Simulation summary

r2SCAN+rVV10 predicts that Cl-adsorbed Ta(110) (θ = 6.5 Cl/nm², initially adsorbate-free surface) (lateral cell area of 0.92 nm²) (remark: from a provisional projection) has an initial-state average ICOHP of the back bonds to Ta left unbroken, for surface Ta that gains 2 added Cl neighbours of -2.38 eV and a mean ICOHP of remaining tantalum–tantalum back bonds after the modification at surface Ta attached to 2 added Cl of -2.15 eV.